Computed values

DFT-r2SCAN predicts that W$_{i}$ diffusion in sinoite (disilicon dinitride oxide) (path: the lowest for long-range travel along one line, charge +2) (remark: a change of spin could lower the barrier; the supercell may bias an open shell's anisotropy; not checked against measurements) has a lowest principal value of the saddle's elastic dipole less the ground state's orientation average (positive if it expands the crystal) of -2.4 eV, a middle principal value of the saddle's elastic dipole less the ground state's orientation average (positive if it expands the crystal) of 3.6 eV and a highest principal value of the saddle's elastic dipole less the ground state's orientation average (positive if it expands the crystal) of 7.9 eV.